DFT results

crystal  system  method  remark  result
OH-terminated amorphous HfO2 (6.7 OH nm⁻²)  C atom (bonded to N and 2 C; one of 2 alike) of intact adsorbed benzotriazole, at a coverage of 0.84/nm²  PBEsol ΔSCF on r2SCAN+rVV10 geometries  its lab check passed, but had no case like this; one small patch, and a learned potential made the glass  core-level C 1s binding energy (from the vacuum level of the adsorbate-free surface, calibrated to one measured line) 290.65 eV
CH3-functionalized a-SiO2 with 4.1 Si-CH3 sites per nm²  C atom (in a molecule with no bond to the surface; bonded to 3 H and S) of intact adsorbed MeSO3H, at a coverage of 0.69/nm²  PBEsol ΔSCF on r2SCAN+rVV10 geometries  its lab check passed, but had no case like this; one small patch, and a learned potential made the glass  core-level C 1s binding energy (from the vacuum level of the adsorbate-free surface, calibrated to one measured line) 290.09 eV
bare Ru(0001)  C atom (bonded to 3 H and C; one of 2 alike) of intact adsorbed AlMe2(OiPr), coverage 0.99 per nm²  r2SCAN ΔSCF on r2SCAN+rVV10 geometries  its lab check passed, but had no case like this; at best metastable, as a reacted form is lower  core-level C 1s binding energy (from the Fermi level, calibrated to one measured line) 284.76 eV
(-111)-oriented monoclinic ZrO2 after surface hydroxylation (4.5 × 10¹⁴ OH/cm² in bridging sites)  C atom (bonded to 2 H, O and C) of intact adsorbed EtOH, at a coverage of 0.75/nm²  r2SCAN ΔSCF on r2SCAN+rVV10 geometries  its lab check passed, but had no case like this; a bond of the surface opens  core-level C 1s binding energy (from the vacuum level of the adsorbate-free surface, calibrated to one measured line) 291.24 eV
TiN(100) (clean surface)  C atom (bonded to H and 2 O) of intact adsorbed HCOOH, at a coverage of 0.86/nm²  r2SCAN ΔSCF on r2SCAN+rVV10 geometries  its lab check passed, but had no case like this; at best metastable, as a reacted form is lower  core-level C 1s binding energy (from the Fermi level, calibrated to one measured line) 287.54 eV
O-covered Ir(111) (0.25 ML, fcc sites, 2×2)  C atom (bonded to 3 H and C) of intact adsorbed EtSH, at a coverage of 0.98/nm²  r2SCAN ΔSCF on r2SCAN+rVV10 geometries  its lab check passed, but had no case like this; the hole is probably overscreened in this small cell  core-level C 1s binding energy (from the Fermi level, calibrated to one measured line) 285.18 eV
Al2O3(0001) (α phase, clean surface)  C atom (in C2H6FSi; bonded to 3 H and Si; one of 2 alike) of reacted SiMe3F (split into C2H6FSi (on Al and O) and CH3 (on Al)), at a coverage of 0.73/nm²  PBEsol ΔSCF on r2SCAN+rVV10 geometries  its lab check passed, but had no case like this; other products may be lower  core-level C 1s binding energy (from the vacuum level of the adsorbate-free surface, calibrated to one measured line) 289.56 eV
a-Si3N4 with 4.3 NH2/nm² and 4.3 NH/nm²  C atom (in C6H18HfN3; bonded to 3 H and N; one of 6 alike) of the adsorbed product of the step N-H* + Hf(NMe2)4 → N-Hf(NMe2)3* + HNMe2, at a coverage of 0.86/nm²  PBEsol ΔSCF on r2SCAN+rVV10 geometries  its lab check passed, but had no case like this; one small patch, and a learned potential made the glass; the surface is metastable, as it has a lower form; the product may have lower forms  core-level C 1s binding energy (from the vacuum level of the adsorbate-free surface, calibrated to one measured line) 289.90 eV
gaseous N,N'-di-tert-butylacetamidine (HtBu-amd)  C atom (bonded to 3 H and C; C-C 1.53 Å; the 2nd highest in binding energy of 3 such; one of 3 alike), isolated molecule  HSE06 ΔSCF on r2SCAN+rVV10 geometries  -  core-level C 1s binding energy (from the vacuum level, calibrated to one measured line) 289.93 eV; core-level C 1s binding-energy shift (relative to C bonded to 4 H in gaseous CH4) -0.91 eV
Si0.5Ge0.5(100)-(2×1), with one H on each dimer atom  C atom (in C2H6Ga; bonded to 3 H and Ga; one of 2 alike) of reacted GaMe3 (split into C2H6Ga (on Ge) and CH3 (on Si)), coverage 0.82 per nm²  HSE06 ΔSCF on r2SCAN+rVV10 geometries  its lab check passed, but had no case like this; one random arrangement of the alloy; other products may be lower  core-level C 1s binding energy (from the vacuum level of the adsorbate-free surface, calibrated to one measured line) 288.66 eV
hydroxylated (001) surface of anatase TiO2 with 4.7 terminal OH groups per nm²  C atom (in C6H18N3Ti; bonded to 3 H and N; one of 6 alike) of the adsorbed product of the step O-H* + Ti(NMe2)4 → O-Ti(NMe2)3* + HNMe2, at a coverage of 0.78/nm²  r2SCAN ΔSCF on r2SCAN+rVV10 geometries  its lab check passed, but had no case like this; the real surface's full reconstruction is left out; the product may have lower forms  core-level C 1s binding energy (from the vacuum level of the adsorbate-free surface, calibrated to one measured line) 290.63 eV
(2×1)-reconstructed Si(100) surface with each dimer atom capped by one H  C atom (in C4H10Al; bonded to 2 H, C and Al; one of 2 alike) of the adsorbed product of the step Si-H* + AlEt3 → Si-AlEt2* + C2H6, at a coverage of 0.85/nm²  r2SCAN ΔSCF on r2SCAN+rVV10 geometries  its lab check passed, but had no case like this; the product may have lower forms  core-level C 1s binding energy (from the vacuum level of the adsorbate-free surface, calibrated to one measured line) 288.32 eV